Within DFT-r2SCAN, an extra Ti atom in amorphous Al2O3 (mean over cells' lowest sites) (remark: not checked against measurements; a learned potential made the glass) is found to have a transition level above valence band (+4/+3) of 1.23 eV and a transition level above valence band (+3/+2) of 2.81 eV. Within a collision-limit estimate on ωB97M(2)//PBE0-D3(BJ), the gas-phase reaction ZrCpBr3 → ZrCpBr2 + Br (remark: not checked against measurements) is found to have a log10 of an upper bound on the high-pressure rate constant in s⁻¹ (200 °C) of -26.4, a log10 of an upper bound on the high-pressure rate constant in s⁻¹ (300 °C) of -18.9 and a log10 of an upper bound on the high-pressure rate constant in s⁻¹ (400 °C) of -13.6. A vacancy of Ga next to interstitial H in beta-Ga2O3 in C2/m (on the Ga site with 4 O neighbours at a mean 1.84 Å, net spin 2 μB at charge 0 and 1 μB at charge -1, in a metastable form at charge 0) was studied in HISS (remark: one charge is never the lowest (negative U); the spin is unsure), where its mass-weighted displacement ΔQ between the charge states (0/-1) equals 2.78 amu^½ Å and its largest displacement of an atom between the charge states (0/-1) equals 0.23 Å. Within G0W0 from r2SCAN + r2SCAN relaxation energies, a platinum interstitial defect in zinc blende AlP in #216 (remark: a lower state may be missing; spin-orbit coupling matters here, and is left out; less sure for a partly filled d or f shell; not converged with the cell's size; not checked against measurements) is found to have a transition level above valence band (+1/0) of 0.62 eV.